Calculated properties

DD-r2SCANH run on orthorhombic AgCNS (Pnnm) finished: theoretical minimum direct band gap = 4.515 eV, median optical excitation energy = 8.768 eV